We ran ωB97X-D3(BJ) on the gas-phase formation of TaH2(CH3)Cl2 and SiH3CH3 from TaH(CH3)2Cl2 and SiH4 via ligand exchange and found that its reacting Ta-C bond length in reactant 1 is 2.13 Å, its Ta-C Mayer BO (reacting bond, reactant 1) is 1.10, its Hirshfeld charge of Ta in the first reactant is 0.63 e, its length of the silicon–hydrogen bond that reacts in the second reactant is 1.48 Å, its Mayer bond order of the reacting Si-H bond in the second reactant is 0.96 and its Hirshfeld atomic charge q(Si) in the second reactant is 0.29 e.

We ran ωB97X-D3(BJ) on the encounter complex in the gas-phase protolytic reaction of Ta(CH3)3Cl2 with HI yielding Ta(CH3)2Cl2I and CH4 (multiplicity = 1) and found that its interatomic distance R(Ta-C) for the bond cleaved during the reaction is 2.14 Å, its Mayer bond order of the Ta–C bond broken in the reaction is 1.12, its interatomic distance R(H-I) for the bond cleaved during the reaction is 1.61 Å, its Mayer bond order of the H–I bond broken in the reaction is 0.96, its Ta-I internuclear distance for the bond formed in going from reactants to products is 4.33 Å and its Mayer bond order of the new Ta–I bond made by the reaction is 0.06.